Computed values

Within r2SCAN, GaZnPt2 (space group No. 123) is found to have a relative spread of the superconducting gap Δk across the Fermi surface in r2SCAN of 207 %, a r2SCAN superconducting coherence length in the clean limit of 3100 nm, a clean-limit London penetration depth (r2SCAN) of 32 nm, a λ⟨ω²⟩ (r2SCAN) of 50 meV², an Allen-Dynes logarithmic average frequency ωln calculated with the r2SCAN functional of 6.3 meV and a thermodynamic critical field Hc at 0 K of 3 mT.